Computed values

PbN₃Br (space group Pnma), (010)-oriented surface, 6.3 Å thick by PET-MAD-S 1.6 (machine-learned potential) → E_surf 0.26 J/m2
CoCuSn₆ (space group R3̄), (101̄0)-oriented surface, 8.8 Å thick by PET-OMat-S (machine-learned potential) → E_surf 0.51 J/m2
NiAu₂Sn₄ (space group C2/m), (001)-oriented surface, 5.8 Å thick by hybrid DFT (HSE06) (remark: doubtful: it includes the strain energy of another functional's geometry) → E_surf 0.74 J/m2
Sr2Pd2Bi3 (space group C2/m), (100) surface, 5.3 Å film by hybrid DFT (HSE06) (remark: doubtful: it includes the strain energy of another functional's geometry) → E_surf 0.40 J/m2
RbLaS₂ (space group R3̄m), (112̄0)-oriented surface, 6.4 Å thick by r²SCAN+D4 (remark: doubtful: it includes the strain energy of another functional's geometry) → E_surf 0.78 J/m2
Rb₄IrO₄ (space group I4/m), (100)-oriented surface, 12.2 Å thick by MACE-MPA-0 (machine-learned potential) (remark: not the ground state) → E_surf 0.36 J/m2
Ru₅Ir (space group P6̄2m), (101̄0)-oriented surface, 8.1 Å thick by DFT (r2SCAN) → E_surf 3.65 J/m2
MgHfSb (space group P4/nmm), (001)-oriented surface, 14.7 Å thick by r²SCAN+SOC → E_surf 0.60 J/m2
CsInBr₃ (space group P1̄), (010)-oriented surface, 15.0 Å thick by DFT (r2SCAN) → E_surf 0.12 J/m2
AuInTe₂ (space group P2₁), (100)-oriented surface, 20.5 Å thick by LDA (VWN) (remark: doubtful: it includes the strain energy of another functional's geometry) → E_surf 0.17 J/m2
Pd₂Au₂Cu (space group C2/m), (110)-oriented surface, 7.1 Å thick by PET-OMAD-S (machine-learned potential) → E_surf 1.60 J/m2
CoAg₂Cu (space group R3m), (112̄0)-oriented surface, 5.4 Å thick by DFT-PBEsol → E_surf 1.35 J/m2